First-principles data

* Pd3BiSb (C2/m), 121Sb Mössbauer spectrum: r2SCAN Sb IS vs. InSb 0.20 mm/s, e²qQ for Sb 7.65 mm/s, main component Vzz of the EFG tensor at Sb -17.5 ×10²¹ V/m², EFG asymmetry (Sb) 0.06
* Ba₄SbS₂ (Cmcm, orthorhombic), Mössbauer hyperfine parameters of 121Sb: r2SCAN+rVV10 Sb IS vs. InSb 1.01 mm/s, e²qQ for Sb 5.69 mm/s, main component Vzz of the EFG tensor at Sb -13.0 ×10²¹ V/m², EFG asymmetry (Sb) 0.55